DFT results

Q: What does optB86b-vdW give for hexagonal HfN6Ta2V3 in #187?
A: The formation enthalpy is -1.31 eV per atom.

Task: estimate the rVV10 result for rhombohedral O18Se5Te3 in #146.
Answer: formation enthalpy -0.73 eV per atom

Q: What does DFT (PBEsol) give for cubic Ir3RhSb4Ti4 in #215?
A: The formation enthalpy is -0.82 eV per atom.

Q: What does WC give for hexagonal AuLaSn in #194?
A: The formation enthalpy is -0.83 eV per atom.

Q: What does DFT (PBEsol) give for orthorhombic Al4CuPtTi2 in #38?
A: The formation enthalpy is -0.51 eV per atom.

Q: What does MS-PBEl give for Na4OI2 in I4/mmm?
A: The formation enthalpy is -1.32 eV per atom.

Q: What does DFT-LDA give for RbNaSb2S4 in C2 (remark: doubtful: it includes the strain energy of another functional's geometry)?
A: The formation enthalpy is -0.73 eV per atom.

Task: estimate the DFT-LDA result for MgGeAs2 in I-42d.
Answer: formation enthalpy -0.24 eV per atom